Compound	Symmetry	System	Method	Result
AlB12C2	#8	-	r2SCAN meta-GGA	average on-site force constant of Al 275 N/m; average on-site force constant of B 352 N/m; average on-site force constant of C 472 N/m
Cu2ZnTiS4	#121	at 300 K	r2SCAN meta-GGA	size of cubic forces relative to harmonic forces in per cent for classical thermal motion 23; 4ph percentage of the scattering rate of heat-carrying modes 22; percent of lattice heat conduction due to interband phonon tunneling 2
Ba5Ir2O9	#150	at 600 K	r2SCAN meta-GGA	κ_L ∥ a (within one 100 nm grain) 0.83 W/m-K; b-axis κ_ph within one 100 nm crystallite 0.83 W/m-K; lattice contribution to the thermal conductivity along c within one grain of size 100 nm 1.3 W/m-K
Ba3SrTi4O12	I4mm	electrons	r2SCAN+SOC	maximum power factor per unit relaxation time (PF/τ) at room temperature 10 ×10¹⁰ W/(m K² s); maximum power factor per unit relaxation time (PF/τ) at 600 K 24 ×10¹⁰ W/(m K² s); maximum power factor per unit relaxation time (PF/τ) at 900 K 38 ×10¹⁰ W/(m K² s)